Within r2SCAN+rVV10, the reaction O-SiHCl2* + H → O-SiCl2* + H2 (hydrogen abstraction by a radical; following O-H* + SiHCl3 → O-SiHCl2* + HCl; the grafted Si is bonded to one O of the surface) on (101) surface of α-cristobalite SiO2 with 4.9 Q³ silanols per nm² (simulation box cross-sectional area: 1.63 nm2) (remark: charges from the smooth valence density) is found to have a q_Bader(reacting Si) at the TS of 2.86 e.